Calculated properties

r2SCAN+rVV10 gives substitutional antimony on the magnesium site (SbMg) in cubic RbMgCl3 (1-in-7 replacement) an energy of substitution of 6.39 eV.